Simulation summary

Cu2ZnSiSeS3 in Pc, no. 7 by HSE06 → theoretical smallest valence-to-conduction band separation at the same k-point 2.74 eV, theoretical energy gap including spin-orbit interaction 2.73 eV
Sr3Ga2O6 in I4/mmm, no. 139, (001) facet by DD-RSH-CAM, as a correction to r2SCAN → E_vac − E_CBM (DD-RSH-CAM) 1.68 eV, DD-RSH-CAM ionization energy (IE) of the lowest-energy facet 6.01 eV
Ca16NiSi7O32 in P1, no. 1 by r2SCAN → formation enthalpy -3.16 eV atom⁻¹
CaSm2FeS5 in I4/mcm, no. 140, (001) facet by r2SCAN (remark: perhaps lowered by a distortion) → γ_surf 0.58 J/m²
PmCu3 in P63/mmc, no. 194 by r2SCAN → formation enthalpy -0.12 eV atom⁻¹
Sc3ZrN4 in Cmmm, no. 65 by r2SCAN+rVV10 → formation enthalpy -2.24 eV atom⁻¹
Li4La3Au4 in Immm by r2SCAN → B0 52 GPa
K2ZnGeO4 in Pca21, no. 29 by r2SCAN → formation enthalpy -1.88 eV atom⁻¹
orthorhombic CaMoO3, (121) facet by PBEsol → γ_surf 1.45 J/m²
Mo2Fe3Si in P63/mmc, no. 194, (21-30) facet by r2SCAN → electron work function 4.11 eV
Hf4S in P2/c, no. 13, He interstitial by r2SCAN (remark: in a cell of 20 atoms) → interstitial helium binding energy -2.39 eV, relaxation volume of one He interstitial 7.1 Å3
TlAcO3 in P21/m by r2SCAN → density ρ 8.15 g/cm3, energy above the convex hull of competing phases 31 meV/atom, cohesive energy 5.00 eV atom⁻¹
Ag2InAlSe4 in I-4, no. 82 by HSEsol → magnetic moment 0.00 Bohr magnetons per atom
KInTe2 in I4/mcm, no. 140 by r2SCAN+rVV10 → B0 22 GPa
CuZn2AlSe4 in I-42m, no. 121 by HSE06 → valence-band Nv*K* at the HSE06 level 0.9, minimum effective mass of holes over all directions at the HSE06 level 0.65 m_e, mh* in the heaviest direction (HSE06) 0.91 m_e, smallest HSE06 direct gap between the top two valence bands near the band edge 0.04 eV, assured hole Fermi surface complexity factor (HSE06) 0.9, assured m*_DOS,h (HSE06) 0.75 m_e
In2W3O12 in Pbcn, (100) surface by the study of adsorption in HSE06+D4 (starting from r2SCAN's structures) → HSE06-D4 adsorption energy of OH 2.30 eV